compound  space group  method  result
barium manganese niobium sulfide (Ba$_{2}$MnNbS$_{6}$)  R$\bar{3}$m  DFT-r2SCAN  maximum integrated spin magnetization within an atomic sphere 3.61 μB
holmium platinum germanide (Ho$_{2}$Pt$_{9}$Ge$_{3}$)  C2/c  DFT-r2SCAN  density of states at the Fermi level 0.32 per eV per atom
ScV$_{2}$Fe$_{9}$ intermetallic  R$\bar{3}$m  DFT-r2SCAN  density of states at the Fermi level 0.57 per eV per atom
C12H12N2O3  P-1  r2SCAN+rVV10  splitting of the top two valence bands 0.05 eV
C$_{4}$H$_{4}$Br$_{2}$CuN$_{8}$O$_{6}$  P2$_{1}$/c  r2SCAN+rVV10 shifted to the HSE06 gap  refractive index n for 589 nm light polarised at 5° to the c axis 1.77; index of refraction for b-polarized light (589 nm) 1.78; n(589 nm) nearly ⊥ bc 1.95
C8H9N3  P21/c  r2SCAN+rVV10  C 2p electron count per atom (filled states) 2.8; C 2p-band center vs. VBM (occupied states) -5.69 eV; H 1s electron count per atom (filled states) 0.6; H 1s-band center vs. VBM (occupied states) -6.66 eV; N 2p electron count per atom (filled states) 3.6; N 2p-band center vs. VBM (occupied states) -5.19 eV
NaLuTe2  R-3m  r2SCAN+rVV10  average electron effective mass 0.45 m_e
LuFePoO$_{6}$  P$\bar{3}$1c  r2SCAN+U  Po 6p electron count per atom (filled states) 1.3; Po 6p-band center vs. VBM (occupied states) -4.86 eV; O 2p electron count per atom (filled states) 5.0; O 2p-band center vs. VBM (occupied states) -2.33 eV